Computed values

When Hf32BC32 [R3m] (no spin) is calculated with r²SCAN, the mass per unit volume is 12.57 g/cm^3, the E<sub>coh</sub> per atom is 8.00 eV atom⁻¹ and the DOS(E<sub>F</sub>) is 0.155 per eV per atom. When tetragonal GdCdPb<sub>2</sub> [P4/mmm, No. 123] is calculated with r²SCAN, the mass per unit volume is 10.61 g/cm^3, the energy relative to competing phases is -4 meV atom⁻¹, the E<sub>coh</sub> per atom is 3.09 eV atom⁻¹ and the DOS(E<sub>F</sub>) is 0.40 per eV per atom. We ran r²SCAN on orthorhombic MoGa<sub>2</sub> [Cmcm, No. 63] and found that its mass per unit volume is 8.64 g/cm^3, its energy relative to competing phases is -6 meV atom⁻¹, its E<sub>coh</sub> per atom is 3.95 eV atom⁻¹ and its DOS(E<sub>F</sub>) is 0.28 per eV per atom. We ran r²SCAN on hexagonal Sc<sub>4</sub>SiN<sub>3</sub> [P6<sub>3</sub>/mmc, No. 194] and found that its mass per unit volume is 3.93 g/cm^3, its energy relative to competing phases is 70 meV atom⁻¹, its E<sub>coh</sub> per atom is 6.18 eV atom⁻¹ and its DOS(E<sub>F</sub>) is 0.14 per eV per atom. As measured, Zr (P63/mmc) has a density of 6.5 g/cm³ (α) and a cohesive energy of 6.316 eV per atom (sublimation energy). When hexagonal close-packed zirconium is calculated with r²SCAN, the mass per unit volume is 6.45 g/cm^3, the energy relative to competing phases is 12 meV atom⁻¹, the E<sub>coh</sub> per atom is 5.68 eV atom⁻¹ and the DOS(E<sub>F</sub>) is 0.76 per eV per atom. When monoclinic Sr<sub>3</sub>B<sub>2</sub>S<sub>6</sub> [C2/c, No. 15] is calculated with r²SCAN, the mass per unit volume is 3.07 g/cm^3, the energy relative to competing phases is -17 meV atom⁻¹ and the E<sub>coh</sub> per atom is 4.84 eV atom⁻¹. We ran r²SCAN on hexagonal TiNbN<sub>2</sub> [P6<sub>3</sub>/mmc, No. 194] and found that its mass per unit volume is 6.94 g/cm^3, its E<sub>coh</sub> per atom is 6.77 eV atom⁻¹ and its DOS(E<sub>F</sub>) is 0.599 per eV per atom. We ran r²SCAN+rVV10 on CsMnP [P4/nmm] and found that its mass per unit volume is 4.60 g/cm^3, its energy relative to competing phases is -117 meV atom⁻¹ and its E<sub>coh</sub> per atom is 3.28 eV atom⁻¹. When cubic GdMn<sub>3</sub>V<sub>4</sub>O<sub>12</sub> [Im-3, No. 204] is calculated with r²SCAN+U, the mass per unit volume is 5.78 g/cm^3 and the energy relative to competing phases is 40 meV atom⁻¹. We ran r²SCAN on Ca2IrSi [P21/m] and found that its mass per unit volume is 5.16 g/cm^3, its energy relative to competing phases is 83 meV atom⁻¹, its E<sub>coh</sub> per atom is 4.63 eV atom⁻¹ and its DOS(E<sub>F</sub>) is 0.47 per eV per atom. When WB (Cmcm) is measured, the density is 16 g/cm³ (β). When WB (tetragonal, I41/amd) is measured, the cohesive energy is 7.73 eV per atom (atomization energy from thermochemical data at 298 K). We ran r²SCAN on CrB-type tungsten monoboride and found that its mass per unit volume is 15.63 g/cm^3, its energy relative to competing phases is 15 meV atom⁻¹, its E<sub>coh</sub> per atom is 7.44 eV atom⁻¹ and its DOS(E<sub>F</sub>) is 0.38 per eV per atom. We ran r²SCAN+rVV10 on CsAg3Te2 [C2/m] and found that its mass per unit volume is 6.68 g/cm^3, its energy relative to competing phases is -22 meV atom⁻¹ and its E<sub>coh</sub> per atom is 3.01 eV atom⁻¹. We ran r²SCAN+rVV10 on PbC2O4 [C2/c] and found that its mass per unit volume is 5.43 g/cm^3, its energy relative to competing phases is 72 meV atom⁻¹ and its E<sub>coh</sub> per atom is 5.59 eV atom⁻¹. When triclinic Zr<sub>6</sub>RuO [P-1, No. 2] is calculated with r²SCAN, the mass per unit volume is 7.19 g/cm^3, the energy relative to competing phases is 56 meV atom⁻¹, the E<sub>coh</sub> per atom is 6.30 eV atom⁻¹ and the DOS(E<sub>F</sub>) is 0.47 per eV per atom. We ran r²SCAN+rVV10 on cubic antiperovskite Sr<sub>3</sub>PbO and found that its mass per unit volume is 5.94 g/cm^3, its energy relative to competing phases is -56 meV atom⁻¹, its E<sub>coh</sub> per atom is 4.06 eV atom⁻¹ and its DOS(E<sub>F</sub>) is 0.00 per eV per atom. We ran r²SCAN on trigonal Zr<sub>10</sub>Al<sub>6</sub>N [P-31m, No. 162] (no spin) and found that its mass per unit volume is 5.23 g/cm^3, its E<sub>coh</sub> per atom is 5.05 eV atom⁻¹ and its DOS(E<sub>F</sub>) is 0.858 per eV per atom.